First-principles data

Task: estimate the derived from r2SCAN+rVV10, and from the RPA on the lowest face (on RPBE's orbitals, with r2SCAN+rVV10's relaxation) result for half-Heusler LiMgP (F-43m).
Answer: RPA Griffith toughness 0.449 MPa √m

Q: What does r²SCAN give for zabuyelite (Li2CO3) (C2/c)?
A: The shear modulus is 27 GPa and the Young's modulus of elasticity is 71 GPa.

Q: What does r2SCAN+U give for the (211) surface of La2FeGaO6 (P21/c) (remark: perhaps lowered by a distortion)?
A: The γ<sub>surf</sub> is 1.16 J/m^2.

Q: What does G₀W₀@r2SCAN give for rhombohedral TbGa<sub>3</sub>(BO<sub>3</sub>)<sub>4</sub> (R32) (start: r²SCAN, carriers: electrons) (remark: without spin-orbit coupling)?
A: The G0W0 electron effective mass along the lightest direction is 0.38 m_e, the largest principal electron effective mass (G₀W₀) is 0.40 m_e, the assured electron DOS mass m<sub>de</sub> from one-shot GW is 0.37 m_e, the N<sub>v</sub>*K* (electrons, G_0W_0) is 1 and the assured Fermi surface complexity factor for electrons from G0W0 is 1.